Computed values

ZnH8C6O4 (space group P-1) by r2SCAN+rVV10 -> elastic shear modulus 11 GPa, tensile modulus 27 GPa